{"formula": "Cs2PaF7", "sg": "C2/c", "case": "neutral Li interstitial, 40-atom cell, from the pure elements", "xc": "SevenNet-0 (machine-learned potential)", "ΔE_f [eV]": -1.37}